TiO2-Ta2O5-Al2O3 glass (23.5 mol% Ta2O5 and 7.2 mol% Al2O3, balance TiO2)
functional: r2SCAN+rVV10
remark: a learned potential made the glass
harmonic specific heat at 100 K: 0.171 kJ/(kg K)
harmonic specific heat at 150 K: 0.265 kJ/(kg K)
harmonic specific heat at 200 K: 0.340 kJ/(kg K)
harmonic specific heat at 250 K: 0.398 kJ/(kg K)
harmonic specific heat at 300 K: 0.441 kJ/(kg K)
harmonic specific heat at 400 K: 0.499 kJ/(kg K)

Se51Ge27Ga15Si7 glass
functional: r2SCAN+D3
remark: a learned potential made the glass
theoretical bandgap energy with band tails omitted: 1.721 eV

B40Mo34W16Ti10 glass
functional: r²SCAN
remark: a learned potential made the glass
Kubo–Greenwood ρdc at 300 K: 179 μΩ-cm

Al0.4O0.6 glass, substitutional indium impurity at the aluminum site (In_Al), mean over sites
functional: r²SCAN
remark: the same calculation in HSE06 failed its lab check; a learned potential made the glass
(1+/0) level relative to the valence band maximum: -0.10 eV
(0/1−) level relative to the valence band maximum: 4.24 eV
(1−/2−) level relative to the valence band maximum: 3.18 eV
(0/2−) level relative to the valence band maximum: 3.71 eV